{"formula": "TiPtCu4", "sg": "No. 216", "xc": "EAM (force field)", "remark": "without LO-TO splitting", "highest optical phonon frequency at Γ [cm^-1]": 408}
{"formula": "Sc2RuPt", "sg": "P4/mmm", "xc": "vdW-DF3-opt1", "remark": "without LO-TO splitting", "highest optical phonon frequency at Γ [cm^-1]": 333}
{"formula": "molybdenum diarsenide", "sg": "No. 12", "case": "C2/m starting geometry", "xc": "r²SCAN", "remark": "without LO-TO splitting", "highest optical phonon frequency at Γ [cm^-1]": 303}
{"formula": "Zr3ZnC", "sg": "No. 221", "xc": "HSE06", "remark": "without LO-TO splitting", "highest optical phonon frequency at Γ [cm^-1]": 629}
{"formula": "ZrIr2Ga", "sg": "I4/mmm", "case": "on the lattice of TiIr2Ga", "xc": "MACE-MPA-0 (machine-learned potential)", "remark": "without LO-TO splitting", "highest optical phonon frequency at Γ [cm^-1]": 274}
{"formula": "InGaS3", "sg": "No. 36", "case": "(010) biaxial strain, ε = -0.75%", "xc": "PET-OMat-S+D3(BJ) (machine-learned potential)", "remark": "without LO-TO splitting", "highest optical phonon frequency at Γ [cm^-1]": 382}
{"formula": "Ba2LaZrO6", "sg": "C2/m", "case": "at 12 GPa", "xc": "PET-MAD-S 1.6 (machine-learned potential)", "remark": "without LO-TO splitting", "highest optical phonon frequency at Γ [cm^-1]": 721}
{"formula": "RaNiBr6", "sg": "No. 166", "case": "constrained to the RaPdBr6 lattice", "xc": "PBEsol", "remark": "without LO-TO splitting", "highest optical phonon frequency at Γ [cm^-1]": 252}